Calculations on the etch step (*N)2Si(OH)2 + HF(g) → (*N)SiF(OH)2 + *NH (HF breaking the Si-N back bond; once the site has reacted with 1 H2O; the site also has a dative bond to *NH2) on β-Si3N4(0001) with 6.0 NH2 and 6.0 NH per nm² (1.50 nm² cell) with r²SCAN+rVV10 (remark: charges from the smooth valence density) yield a Bader charge of the reacting N atom at the transition state of -2.17 e, a Bader charge of the reacting Si atom at the transition state of 3.13 e, a Bader charge of the reacting F atom at the transition state of -0.79 e and a Bader charge of the reacting H atom at the transition state of 0.61 e.

With r²SCAN, we obtain for a Ga atom (bonded to 5 O; 3.97 Å from the defect) at interstitial H (charge +1; as a hydroxyl; nearest metals Ga at 2.5 Å, Zn at 2.6 Å, Zn at 2.8 Å, In at 2.9 Å and In at 2.9 Å) in amorphous phase of In-Ga-Zn-O with 2:3:1 cation stoichiometry (remark: such values missed their lab check; a learned potential made the glass; the sign means little, as η is near 1) a quadrupole coupling C_Q of ⁷¹Ga of 17.7 MHz and a field-gradient asymmetry η of 0.91.

Calculations on BF3 adsorbed on fluorinated bixbyite In2O3(111) with 3.4 bridging F per nm² (molecularly adsorbed at 0.56 per nm²) with ωB97M-V//r²SCAN+rVV10 (remark: not checked against measurements) yield an adsorption energy (negative if bound) of -1.84 eV.

Calculations on an O atom (bonded to 4 In; 3.90 Å from the defect) at an O vacancy holding two H (charge +2; as one H on metal and a hydroxyl; the missing O was bonded to 3 In and 1 Ga; nearest metals In at 2.1 Å, Ga at 2.2 Å, In at 2.2 Å, In at 2.5 Å and In at 3.4 Å) in amorphous In-Ga oxide (In:Ga = 3:1) with r²SCAN (remark: such values missed their lab check; a learned potential made the glass) yield a quadrupole coupling C_Q of ¹⁷O of -1.41 MHz and a field-gradient asymmetry η of 0.45.

Calculations on an ordered monolayer of the carboxylic acid C12H25NO2 (R-COOH → RCOO* + H*, R = 11-aminoundecyl, H* on a surface anion) on bare rutile SnO2(110) with rev-vdW-DF2 (remark: this kind of calculation missed its lab check; sensitive to the slab's thickness; at one density or more, not every molecule is bonded to the surface; at one density or more, protons moved, so the layer isn't quite the equation's product) yield a packing density with the lowest energy per molecule (out of 2.33, 3.11 and 4.66) of 2.33 molecules/nm².

Calculations on the recoil ejection of HfBr from the surface of hydroxylated monoclinic HfO2(001), with 7.6 bridging OH per nm², then modified (OH replaced by Br: 5.7 per nm²) (outward-normal kick to the whole HfBr group incl. shared ligands, 4 Hf-O, 1 Hf-Br and 1 Br-Hf bonds to the surface, Hf 2.67 Å below the highest atom, 1.06 nm² cell, 0 K) with r²SCAN+rVV10 on r²SCAN geometries (remark: not checked against measurements) yield a frozen-atom removal energy (to take neutral HfBr far away with every atom frozen) of 19.26 eV.

With r²SCAN+rVV10, we obtain for the etch step *GaBr2 + HBr(g) → *GaBr2-Br + H (on 1 O) (HBr splitting its H-Br bond; once the site has reacted with 2 HBr) on unpassivated β-Ga2O3 (010) surface (1.37 nm² slab model) (remark: not checked against measurements; the surface is metastable, as it has a lower form) an adsorption energy before reaction (negative if bound) of -0.41 eV.

Calculations on Mo(NH3)(PF3)3* → Mo(NH3)(PF3)2* + PF3* on the Mo/N-terminated β-Mo2N(001) surface with harmonic transition-state theory on optB88-vdW//rev-vdW-DF2 (remark: the same calculation in rev-vdW-DF2 missed its lab check on barriers; a lower path, on which other bonds change too, may exist; only an estimate, as no saddle converged) yield a log10 of the forward rate constant in s⁻¹ (200 °C) of 7.3, a log10 of the forward rate constant in s⁻¹ (300 °C) of 8.2, a log10 of the forward rate constant in s⁻¹ (400 °C) of 8.9 and a log10 of the backward rate constant in s⁻¹ (300 °C, per site at unit coverages) of 5.3.

Calculations on the ligand redistribution InHF2(g) + AlH3(g) → InH2F(g) + AlH2F(g) with ωB97X-D3(BJ) yield a In-F distance (reacting bond in the first reactant) of 1.94 Å, a In-F Mayer bond order (reacting bond in the first reactant) of 0.86, a Hirshfeld charge on the In in the first reactant of 0.80 e, a Al-H distance (reacting bond in the second reactant) of 1.59 Å, a Al-H Mayer bond order (reacting bond in the second reactant) of 0.95 and a Hirshfeld charge on the Al in the second reactant of 0.49 e.

Calculations on thermal (plasma-free) ALD of Ru on Ru(10-15), Ru(dmbd)(CO)3 + H2 chemistry (doses: 10 Pa for 2 s then 100 Pa for 10 s, with 5 s purges, dmbd: 2,3-dimethylbutadiene) with a mean-field microkinetic model on rev-vdW-DF2 (worse than guessing on published processes) (remark: this model missed its lab check; every site acts as a step edge in the model; the precursor already loosens a ligand as it lands; the model has no sink for the precursor's carbon, so any that stays limits growth; self-limited growth, with solid C favoured) yield a net Ru growth per cycle (400 °C) of 0.19 atoms/nm².

With LDA, we obtain for (Ca, Nb) co-doped layered hexagonal GaN with 25% Ca and 12.5% Nb on the cation sites, layers held flat (zero stress, one Ga30Ca12Nb6N48 special quasirandom structure (SQS)) (remark: the same calculation in HSE06 missed its lab check) a calculated band gap (counting any defect levels) of 1.07 eV.

Calculations on the pre-reactive complex for the protonolysis reaction In(NH2)2Cl + NH3 → In(NH2)3 + HCl in the gas phase (singlet state) with ωB97X-D3(BJ) yield a H-Cl distance (bond that the reaction forms) of 3.10 Å and a H-Cl Mayer bond order (bond that the reaction forms) of 0.00.

Calculations on a Zn atom (bonded to 5 O; to 4 O without the defect; 2.54 Å from the defect) at an O vacancy holding two H (charge +2; as one H on metal and a hydroxyl; the missing O was bonded to 2 Ga and 1 Zn; nearest metals Ga at 1.9 Å, Ga at 1.9 Å, Ga at 3.5 Å, Zn at 3.8 Å and Ga at 3.8 Å) in amorphous gallium-zinc oxide (1:1 Ga:Zn) with r²SCAN (remark: such values missed their lab check; a learned potential made the glass; includes a lasting rearrangement of the glass) yield a quadrupole coupling C_Q of ⁶⁷Zn of 20.8 MHz and a field-gradient asymmetry η of 0.21.

With HSE06, we obtain for a single F adatom on a free-standing 2H-MoS2 monolayer biaxially strained by −2% (compressive) (remark: such values missed their lab check) a transition level above valence band (+1/0) of 0.81 eV, a transition level below conduction band (+1/0) of 1.69 eV, a transition level relative to the vacuum level (+1/0) of -5.48 eV, a transition level above valence band (0/-1) of 1.39 eV, a transition level below conduction band (0/-1) of 1.11 eV and a transition level relative to the vacuum level (0/-1) of -4.90 eV.

With rev-vdW-DF2, we obtain for an ordered monolayer of the amine C12H27N (R-NH2 → RNH2*, R = dodecyl) on clean TiC(100) surface (surface density 5.36 molecules per nm², 1 in each cell) (remark: this kind of calculation missed its lab check; such changes were mostly too negative) a change in work function on coating of -2.58 eV.

With r²SCAN ΔSCF on r²SCAN+rVV10 geometries, we obtain for a C atom (in C2H5; bonded to 2 H and C, and to Zn of the surface) of the adsorbed product of the step ZnEt2 → ZnEt* + Et* on adsorbate-free wurtzite-type ZnO(10-10) (adsorbate coverage of 0.75 per nm²) (remark: its lab check passed, but had no case like this; the product may have lower forms) a core-level C 1s binding energy (from the vacuum level of the adsorbate-free surface, calibrated to one measured line) of 288.19 eV.